Computed values

## (1 1 0)-oriented Mg$_3$Sc$_4$Al surface (space group P4/mmm), 12.3 Å film
DFT (r2SCAN) results
theoretical band gap: 0.00 eV

## Ba2VO4 (space group I4/mmm), (001) surface, 6.6 Å film
SevenNet-l3i5 (machine-learned potential) results
surface energy: 0.22 J/m²

## epsilon-gallium(II) selenide, Rh$_{Ga}$ (site 1 of 2), 1 in 16
rVV10 results
theoretical gap between filled and empty levels: 0.000 eV

## Mg$_5$PdIn (space group P4/mmm), Cd$_{In}$, 1 in 4
PET-OMat-S (machine-learned potential) results
substitution energy: 0.09 eV